Calculated properties

At the RPBE on rescaled r2SCAN geometries level, an unsupported 3.13-nm-thick nanosheet with (100) faces, made of AlRu (No. 221) (21-atomic-layer slab, Al termination on both surfaces, 300 K, current ∥ [010]) (remark: not checked against measurements) shows a G_ball/W of 43.9 G₀/nm, an area-normalized ballistic conductance of 1.07 ×10¹⁵ S/m², a bulk-normalized ballistic conductance per area of 0.865 and a conductivity normalised by its bulk value at the same constant τ of 0.833. According to r²SCAN, the Σ9 (114)[1-10] symmetric tilt grain boundary in diamond-cubic Ge (remark: not checked against measurements) has a single-crystal cleavage work parallel to the boundary planes of 2.64 J m-2. According to r²SCAN, Sn at an interstitial site in zinc-blende SiGe (alloy with ordered site occupancies, in the most stable geometry found along its diffusion pathway) (remark: a rival form or path lies close; not checked against measurements) has a relaxation volume ΔV_rel of the 0 charge state of 28.5 Å^3. According to r2SCAN-D4//ωB97X-D3(BJ), the gas-phase oxidative addition Ru(chd)(CO)2 + SiH2Cl2 → Ru(SiH2Cl)(chd)Cl(CO)2 (chd: 1,3-cyclohexadiene) (remark: the same calculation in ωB97M-V missed its lab check on activation energies; part of the path wasn't followed, so the barrier may be higher) has an activation enthalpy ΔH‡ at 298 K for the singlet pathway from isolated reactants of -13.8 kJ/mol. At the r2SCAN-D4//ωB97X-D3(BJ) level, the gas-phase ion-pair formation e⁻ + nBuNH2 → nPr⁻ + CH2NH2⁺ + e⁻ (parent molecule: butylamine) (remark: not checked against measurements) shows a thermochemical threshold at 0 K of 9.72 eV. According to r2SCAN+rVV10, one He atom in HfAl₂O₅ in non-crystalline form (lowest-energy interstitial site of one cell, centre 2.44 Å from the nearest pristine host atom, shortest contact with the host He···O 2.51 Å, static configuration) (remark: a learned potential made the glass) has a maximum guest harmonic frequency in the frozen-host approximation of 360 cm-1, a 2nd highest harmonic normal-mode frequency of the gas species with the glass network fixed of 290 cm-1 and a guest harm. vib. freq. (3rd highest, glass fixed) of 90 cm-1. At the r2SCAN-D4//ωB97X-D3(BJ) level, the gas-phase electron–SiH₂ClI collision process yielding the SiH₂Cl⁺ fragment ion, a neutral I atom and 2 free electrons (remark: not checked against measurements) shows a thermochemical threshold at 0 K of 11.11 eV. At the r2SCAN-D4//ωB97X-D3(BJ) level, the gas-phase dissociative ionization e⁻ + SeHF → SeH⁺ + F + 2 e⁻ (remark: not checked against measurements) shows a thermochemical threshold at 0 K of 13.07 eV. According to HSE06 on r2SCAN+rVV10 geometries, substitutional Gd_Hf defect at the (010) 180° domain wall of Pca2_1 Hf₀.₅Zr₀.₅O₂ (same tetragonal pattern in both domains, no polar-layer offset, cation species alternating by plane along [001], defect charge -1, site (0, 0, 0) of the nonpolar parent cell, wall area per defect 53 Å²) (remark: not checked against measurements; uncorrected for its images' field, which can attract the wall) has a magnitude of ΔE between the domains on either side of the wall of 0.001 eV. At the ωB97M-V without VV10//ωB97X-D3(BJ) level, gaseous BMe2(SiCl3) (name: dimethyl(trichlorosilyl)borane) (remark: not checked against measurements) shows an orientationally averaged static electronic polarizability of 15.7 Å^3. At the ωB97M-V//ωB97X-D3(BJ) level, gaseous Rh(NMe2)3 (name: tris(dimethylamido)rhodium) (remark: not checked against measurements; a structure keeps a stray imaginary mode) shows an ionization energy (adiabatic) of 6.84 eV. At the a collision-limit estimate on ωB97M-V//PBE0-D3(BJ) level, the gas-phase reaction Ni(CO)3(SMe2) → Ni(CO)2(SMe2) + CO (remark: not checked against measurements; unsure, as CCSD(T) disagrees) shows a common logarithm of an upper bound on the high-pressure-limit rate constant in s⁻¹ at 200 °C of 7.6, a common logarithm of an upper bound on the high-pressure-limit rate constant in s⁻¹ at 300 °C of 9.4 and a common logarithm of an upper bound on the high-pressure-limit rate constant in s⁻¹ at 400 °C of 10.7. According to rev-vdW-DF2, cleavage of hydrogen from surface-bound CH₃NH, with CH₃N and H both staying adsorbed, on Mo₅Si₃(110) terminated by silicon has a d_TS(N-H), breaking bond of 1.41 Å, a rigid-slab imaginary frequency at the first-order saddle point, given as a positive number of 1169 cm-1, a net adsorbate charge at the transition state from Bader analysis of -1.01 e and a zero-point energy correction to the forward activation energy of -0.18 eV. At the HSE06 on r2SCAN+rVV10 geometries level, charge-compensated Er-doped tetragonal HfO₂ (P42/nmc) with Er on 12.5% of cation sites and vacancies on 3.12% of O sites (zero pressure, one Hf₂₈Er₄O₆₂ SQS) (remark: the same calculation in r2SCAN+rVV10 missed its lab check; the tetragonal cell is distorted, and is tetragonal only on average) shows a ΔE vs. Pca2_1 of -5.5 meV per formula unit. According to r2SCAN + Boltzmann transport with a constant mean free path, Pd₃NaH₂ (No. 65) (r2SCAN cell and atomic positions, with b > a > c) (remark: this method missed its lab check; the mean Hall coefficient's sign depends on the scattering that is assumed; the bands' parts of the mean Hall coefficient nearly cancel, so unequal scattering could change even its sign; so anisotropic that a polycrystal's value can lie far from the mean) has an ordinary R_H (B ∥ a, B → 0, 295 K) of 0.179 ×10⁻¹⁰ m³/C, an ordinary Hall coefficient R_0 at 295 K in a weak field parallel to b (negative for electron-like carriers) of 0.352 ×10⁻¹⁰ m³/C, a weak-field ordinary Hall constant at 295 K for a c-axis field (positive if hole-like) of 0.179 ×10⁻¹⁰ m³/C and an orientationally averaged weak-field ordinary Hall coefficient at 295 K of 0.237 ×10⁻¹⁰ m³/C. According to HSE06-D3(BJ)//r2SCAN+rVV10, the etch step *ZrF4 + HF(g) → *ZrF4-F + H (on 1 O) (HF splitting its H-F bond) on fluorinated monoclinic ZrO2(-111), with 18.0 F per nm² (at a site with one Zr that starts bonded to O at 1.97, O at 1.99, O at 2.24, F at 2.02, F at 2.07, F at 2.16 and F at 2.36 Å, 1.33 nm² cell) (remark: not checked against measurements; the product is barely a minimum; the surface is metastable, as it has a lower form) has a reaction energy from separated reactants to product of 0.53 eV. According to r²SCAN, vacancy-mediated Ag diffusion in WC (No. 187) (substituting for C, as a complex with a vacant C site) (remark: not checked against measurements; an upper bound; activation energies built on it missed their lab check) has an in-plane migration barrier, (001) plane of 3.78 eV, an E_m (3D), upper bound of 5.08 eV and a maximum saddle-point energy of the dopant-moving jumps, with the lowest dopant–vacancy pair as zero of 1.65 eV. At the rev-vdW-DF2 level, the band of the symmetric C-H stretch of CH3 bonded to N (3 modes per cell) at the reacting site before the step O-H* + O-Hf(NEtMe)3* → (O)2Hf(NEtMe)2* + HNEtMe (earlier: Hf(NEtMe)4 binds at O-H and loses NEtMe as HNEtMe) on amorphous SiO₂ surface with 4.1 OH groups per nm² (supercell cross-section 1.5 nm²) (remark: such values missed their lab check in r2SCAN+rVV10; one small patch, and a learned potential made the glass) shows an ω_harm (intensity-weighted mean) of 2870 cm-1. At the r2SCAN+rVV10 level, SiMe3(NMe2) adsorbed on β-Si3N4(0001) with 6.0 NH2 and 6.0 NH per nm² (undissociated, 0.67 molecules/nm²) shows a total Bader charge summed over the adsorbate atoms, net of nuclear charge of 0.01 e and a vacuum level shift upon adsorption of -0.08 eV. At the rev-vdW-DF2 level, *CCHCHCCCH₂CC → *CCHCHCCCHCC + *H over Ir(211) shows a d_TS(C-H), breaking bond of 1.57 Å, a rigid-slab imaginary frequency at the first-order saddle point, given as a positive number of 898 cm-1, a net adsorbate charge at the transition state from Bader analysis of -0.92 e and a zero-point energy correction to the forward activation energy of -0.19 eV. At the r2SCAN+rVV10 level, one Ar atom in a-C:H with 36 at.% H (modeled as C₉₆H₅₄) (at one supercell's bottleneck, with a closest Ar–H contact of 2.04 Å and its centre 1.6 Å from the nearest atom of the empty host) (remark: the glass is a bond-switching model) shows a length of the jump through the saddle point of 3.5 Å, a largest net host-atom displacement for the hop across the barrier of 0.9 Å, an E_TS − E(shallower site) for that single hop at coarser settings of 0.36 eV and a saddle-point energy of that single hop relative to its lower-energy endpoint (lower-precision settings) of 1.97 eV. According to harmonic transition-state theory on rev-vdW-DF2, the reaction Ru(PhEt)(chd)* → Ru(cyclo[CH2CHCHCHCHCH])(PhEt)* + H* on Ru(0001) precovered with 7.5 O per nm² (1.59 nm² cell, PhEt: ethylbenzene, chd: 1,3-cyclohexadiene) (remark: this method missed its lab check on clean surfaces' barriers; may be too fast, as any rise to the separated fragments isn't counted) has a base-10 logarithm of the forward reaction rate constant in s⁻¹ at 200 °C of 9.1, a base-10 logarithm of the forward reaction rate constant in s⁻¹ at 300 °C of 9.9 and a base-10 logarithm of the forward reaction rate constant in s⁻¹ at 400 °C of 10.4. At the r2SCAN+rVV10 level, wurtzite AlN with Zn on 16.7% of the cation sites and Si on 16.7% of the cation sites ((0001) film at -3% biaxial strain, one quasi-random Al32Zn8Si8N48 cell) (remark: not checked against measurements) shows a static dielectric constant perpendicular to c at fixed strain of 8.02 and a static dielectric constant along c at fixed strain of 9.26. At the HSE06 on r2SCAN geometries level, an In atom (neighbours O at 2.07, 2.08, 2.18, 2.19 and 2.23 Å; nearest metal Zn at 2.98 Å; 4.87 Å from the defect) at an O vacancy (charge +1; the missing O was bonded to 4 Zn; nearest metals Zn at 2.0 Å, Zn at 2.1 Å, Zn at 2.2 Å, Zn at 3.2 Å and Zn at 3.3 Å) in amorphous InGaZnO_x (In/Ga/Zn molar ratio 1/1/4) (remark: not checked against measurements; a learned potential made the glass; this method's Ga and In couplings were 30 to 70% too small in two measured radicals; the isotropic part lacks core polarization; this form is never the stable one in HSE06) shows an isotropic ¹¹⁵In HFCC of 57.8 MHz, a ¹¹⁵In hyperfine coupling tensor principal component (smallest in magnitude) of 56.2 MHz, an intermediate-magnitude principal value of the ¹¹⁵In hyperfine tensor of 56.4 MHz and an A_max(¹¹⁵In) (hyperfine principal value of largest magnitude) of 60.8 MHz.